| formula | space group | case | method | result |
|---|---|---|---|---|
| HfSiC2 | P-4m2 | - | DFT (LDA) | formation energy per atom 0.04 eV per atom |
| C15 ZrW$_2$ | - | - | vdW-DF | density of states within about 0.2 eV of the Fermi energy 0.470 states/eV per atom |
| MgLa$_2$TiO$_6$ | #123 | - | DFT (r2SCAN) | density 6.180 g/cc; mean nearest-neighbor separation 2.075 Å; unit cell dimension a 3.901 Å; lattice parameter c 7.874 Å; mean Ti-site bond distance (CN = 6) 1.937 Å |
| monoclinic NbWHf2O8 | Pm, no. 6 | using the NbWTi2O8 cell parameters | AM05 | density of states within about 0.4 eV of the Fermi energy 0.281 states/eV per atom |
| Eu2CdZn | P4/mmm | at 2 GPa | DFT (PBEsol) | maximum site-projected spin moment 6.552 Bohr magnetons |
| Li$_2$CdSiTe$_4$ | #82 | +6.75% shear strain between [100] and [001] | DFT (PBE) | m$_h$* (harmonic average over directions) 0.411 m_e; total energy per atom referenced to zero strain 7.036 meV/atom; shearing stress 1.058 GPa |
| Cu6SeS5 | Cm | -2.4% biaxial strain in the (010) plane | DFT (r2SCAN) | unit cell dimension a 6.467 Å; lattice parameter b 3.856 Å; lattice parameter c 16.08 Å; density 5.139 g/cc; mean nearest-neighbor separation 2.205 Å; shortest Se nearest-neighbour distance 2.224 Å |
| GeSi$_3$O$_8$ | #143 | at 1.5 GPa | DFT (r2SCAN) | CBM effective mass 0.60 m_e |